Computed values

SevenNet-l3i5+D3(BJ) (machine-learned potential) predicts that CO2 in P42/mnm has a relative total energy (Pa-3 phase taken as zero) of 5.09 meV atom⁻¹.
HSE06 predicts that hcp Ga in P63/mmc (remark: doubtful: it includes the strain energy of another functional's geometry) has a relative total energy (Pa-3 phase taken as zero) of -16.92 meV atom⁻¹.
r2SCAN gives fluorite-type silicon dioxide a relative total energy (Pa-3 phase taken as zero) of 806.8 meV atom⁻¹.
r2SCAN predicts that zinc peroxide (ZnO2) in P42/mnm has a relative total energy (Pa-3 phase taken as zero) of 587.7 meV atom⁻¹.